DFT results

ScRh₄Ga₃ (space group Pmmm), neutral missing Rh atom (next to 4 Ga and 4 Sc), supercell size: 32 atoms, reference: pure elements by r²SCAN → defect formation enthalpy ΔH_f 1.69 eV
RhAg8 (space group I4/mmm), neutral Ag vacancy (next to 11 Ag and 1 Rh), 27-atom cell, Rh-rich by r²SCAN+D3(BJ)-ATM (remark: doubtful: it includes the strain energy of another functional's geometry) → defect formation enthalpy ΔH_f 1.27 eV
RhGaSb (space group F-43m), neutral Sb vacancy, 24-atom cell, from the pure elements by r²SCAN → defect formation enthalpy ΔH_f 2.31 eV
ordered W₀.₅Mo₀.₅ (space group P4/nmm), neutral missing W atom (site 1 of 2), supercell of 32 atoms, under tungsten-rich conditions by r²SCAN+SOC (remark: doubtful: it includes the strain energy of another functional's geometry) → defect formation enthalpy ΔH_f 3.44 eV
LiF₂H (space group P6₃/mmc), neutral missing Li atom, supercell size: 32 atoms, reference: pure elements by mBEEF → defect formation enthalpy ΔH_f 7.62 eV
ordered Sn₀.₅Ge₀.₅Te (space group C2), neutral Te-on-Ge antisite (site 1 of 3), supercell size: 36 atoms, reference: pure elements by GGA-PBEsol (remark: doubtful) → defect formation enthalpy ΔH_f 0.71 eV
SrPtNiGa2 (space group P4/nmm), neutral Ga vacancy (4-fold site), 30-atom cell, from the pure elements by HSE (remark: doubtful: it includes the strain energy of another functional's geometry) → defect formation enthalpy ΔH_f 1.72 eV
La₈SnSb₃Te₄ (space group R3̄m), neutral Sb-on-Te antisite (site 1 of 2), supercell size: 32 atoms, reference: pure elements by GGA-PBEsol → defect formation enthalpy ΔH_f 0.71 eV
Ge₈SSe₃Te₄ (space group Pm), neutral missing Ge atom (site 4 of 8), supercell size: 32 atoms, reference: pure elements by optB86b-vdW (remark: doubtful: it includes the strain energy of another functional's geometry) → defect formation enthalpy ΔH_f 0.84 eV
Ir₂ZnGa (space group Fm3̄m), neutral Ir-on-Zn antisite, supercell size: 32 atoms, reference: pure elements by MS-B86bl (remark: doubtful: it includes the strain energy of another functional's geometry) → defect formation enthalpy ΔH_f 1.75 eV
Rb₂ThSnS₄ (space group P2/m), neutral missing Sn atom, supercell size: 32 atoms, reference: pure elements by r²SCAN+D3(BJ) → defect formation enthalpy ΔH_f 1.72 eV
Sc2Co3Al (space group R-3m), neutral Co-on-Al antisite, 24-atom cell, from the pure elements by GGA-PBEsol → defect formation enthalpy ΔH_f 0.37 eV
Zn₃GeSb₄ (space group I4̄2m), neutral Zn interstitial, supercell size: 32 atoms, reference: pure elements by r²SCAN → defect formation enthalpy ΔH_f -0.20 eV
KNa₂ScI₆ (space group R3), neutral missing I atom (site 2 of 2), supercell size: 30 atoms, reference: pure elements by r²SCAN → defect formation enthalpy ΔH_f 2.97 eV
La₄Rh (space group I4₁/amd), neutral La-on-Rh antisite, supercell of 30 atoms, under rhodium-rich conditions by GGA-PBEsol → defect formation enthalpy ΔH_f 3.33 eV
Ba₃CaSn₂O₉ (space group P3̄m1), neutral missing O atom (next to 1 Ca and 1 Sn), supercell size: 30 atoms, reference: pure elements by GGA-PBEsol → defect formation enthalpy ΔH_f -0.34 eV
Ga₅AlN₆ (space group Pmm2), neutral O interstitial, supercell size: 48 atoms, reference: pure elements by optB88-vdW (remark: doubtful: it includes the strain energy of another functional's geometry) → defect formation enthalpy ΔH_f 1.77 eV
CaSn3Se4 (space group Cmmm), neutral Sn-on-Se antisite (next to 1 Ca and 5 Sn), 32-atom cell, from the pure elements by DFT-LDA (remark: doubtful: it includes the strain energy of another functional's geometry) → defect formation enthalpy ΔH_f 2.40 eV
NiGe₂ (nickel digermanide) (space group Fm3̄m), neutral Ge-on-Ni antisite, supercell of 24 atoms, under nickel-rich conditions by MACE-MPA-0 (machine-learned potential) → defect formation enthalpy ΔH_f 2.29 eV
ScNbPd₆ (space group P4/mmm), neutral missing Nb atom, supercell size: 32 atoms, reference: pure elements by DFT-LDA (remark: doubtful: it includes the strain energy of another functional's geometry) → defect formation enthalpy ΔH_f 2.77 eV
CdGa₂SiO₆ (space group P3̄m1), neutral Cd-on-Ga antisite, supercell size: 40 atoms, reference: pure elements by r²SCAN+D3(BJ)-ATM → defect formation enthalpy ΔH_f 4.22 eV
InSb₂O₄Br (space group P4/mmm), neutral Sb-on-In antisite, supercell size: 32 atoms, reference: pure elements by r²SCAN+rVV10 → defect formation enthalpy ΔH_f 2.50 eV
Zn₂Ga₂Al₃ (space group P1̄), neutral missing Al atom (next to 6 Al, 2 Ga and 4 Zn), supercell size: 28 atoms, reference: pure elements by r²SCAN → defect formation enthalpy ΔH_f 0.22 eV
Hf3Se4Te2 (space group P3m1), neutral Se vacancy (site 3 of 4), 36-atom cell, from the pure elements by PET-OMat-S (machine-learned potential) (remark: doubtful: it includes the strain energy of another functional's geometry) → defect formation enthalpy ΔH_f 3.54 eV